Calculated properties

At the PBEsol on HSE06 geometries level, Sr_Hf–N_O in HfO2 (space group Pca21, no. 29) (charge 0, spin 1/2, on the O site with 3 Hf at a mean 2.10 Å, about C1 symmetry, nucleus: O with 3 Hf at 1.99 to 2.18 Å, 2.72 Å from the atom with the most spin) (remark: the electron may be partly the host's own) shows an isotropic ¹⁷O hyperfine coupling a of -5.08 MHz, an axial ¹⁷O hyperfine coupling b (A∥ = a + 2b) of -3.74 MHz, a quadrupole coupling eQVzz/h of ¹⁷O of 0.95 MHz and a net spin on the atom (in its Voronoi cell) of 0.022 electrons.